Calculated properties

| formula | space group | case | theory | ionization energy [eV] |
|---|---|---|---|---|
| Ag2MgTe2 | P-3m1 | (10-11) surface | r²SCAN+rVV10 | 5.0 |
| Ag₂Se₃Si(100) | Cmc2₁, orthorhombic | - | r2SCAN | 5.7 |
| LaMoO₄(221̄) | P2₁/c, monoclinic | - | r2SCAN | 4.1 |
| Al₄KLi₃Se₆(001) | C2/m, monoclinic | - | r²SCAN+rVV10 | 4.1 |
| caesium tungstate(001) | Pnma, orthorhombic | - | r²SCAN+rVV10 | 5.7 |
| bismuth(III) azide(010) | P1̄, triclinic | - | r2SCAN | 7.3 |
| Mg4Sb2O9 | P-3c1 | (0001) surface | r2SCAN | 6.0 |
| O₅Sc₂Ti(110) | Cmc2₁, orthorhombic | - | r2SCAN | 6.4 |
| strontium chromate(VI) | P2₁/c, monoclinic | (011)-oriented surface, no spin | r2SCAN | 7.4 |
| Se₄TeZn₅(210) | I4̄, tetragonal | - | r2SCAN | 5.8 |
| B₃BrO₁₀Pb₆(110) | Pbcm, orthorhombic | - | r²SCAN+rVV10 | 5.5 |
| AlAs₃Ba₃(001) | Cmce, orthorhombic | - | r²SCAN+rVV10 | 3.0 |
| LuO₃Y(101̄0) | P6₃/mmc, hexagonal | - | r2SCAN | 5.4 |
| Ca2Hf3O8 | C2/m | (100) surface | r2SCAN | 4.5 |
| Ag₂GeS₃(100) | Cmc2₁, orthorhombic | - | r²SCAN+rVV10 | 5.9 |
| lithium indate(100) | I4₁/amd, tetragonal | - | r2SCAN | 5.6 |
| NbO₄Tl(010) | P2/c, monoclinic | - | r2SCAN | 7.2 |
| BaLi₂Te₂(011̄1) | P3̄m1, trigonal | - | r2SCAN | 4.7 |
| Be₂₆FeSe₂₇(110) | F4̄3m, cubic | - | r2SCAN | 5.3 |
| Al4SiO8 | C2/m | (20-1) surface | r2SCAN | 8.5 |
| Ga₄KNa₃Se₆(131) | C2/m, monoclinic | - | r²SCAN+rVV10 | 4.7 |
| Bi₃O₆Sc(111) | Ia3̄, cubic | - | r2SCAN | 4.9 |
| beta-NaFeO2-type lithium selenogallate(010) | - | - | r2SCAN | 6.3 |
| AgIn2AsS2 | I-4m2 | (001) surface | r²SCAN+rVV10 | 5.5 |
| Na2Pb2S3 | P-3m1 | (10-11) surface | r²SCAN+rVV10 | 3.8 |
| molybdenum sesquioxide(0001) | R3̄c, rhombohedral | - | r²SCAN+U+rVV10 | 4.7 |
| h-yttrium indate(112̄0) | - | - | r2SCAN | 6.0 |
| Al₆C₃N₂(0001) | R3̄m, rhombohedral | - | r2SCAN | 4.8 |
| AlSiTe3 | P-31m | (0001) surface | r2SCAN | 5.6 |
| Ca2RuO4 | Pbca | (001) surface | r2SCAN | 2.7 |
| CdZn4S5 | P3m1 | (11-20) surface | r2SCAN | 6.3 |
| CuPt-ordered InGaP2 | R3m | (11-20) surface | r2SCAN | 5.4 |